Simulation summary

Crystal	Space group	lab value	Functional	Result
Sn2CdZnP2As2	C2	-	LAK	calculated lowest direct band-gap energy E_dir 0.911 eV
2H-AlCuO2	-	AlCuO2 (delafossite, R-3m): thermal conductivity = 3.5 W/(m K) (298 K), thermal conductivity = 3.5 W/(m K) (298 K, bulk material)	GGA-PBEsol	direction-averaged lattice contribution to the thermal conductivity at 300 K 60.99 W m-1 K-1; in-plane (⊥ c) lattice thermal conductivity at 300 K 54.19 W m-1 K-1; κ_ph ∥ c at 300 K 74.60 W m-1 K-1; average κ_L at 300 K (isotopically pure) 61.83 W m-1 K-1